{"compound": "Ce4O4S3", "space_group": "Pbam", "method": "DFT (r2SCAN)", "400–700 nm absorption cross section per volume of a sphere in water in the small-particle limit [μm²/μm³]": 7.5, "700–1350 nm absorption cross section per volume of a sphere in water in the small-particle limit [μm²/μm³]": 0.50}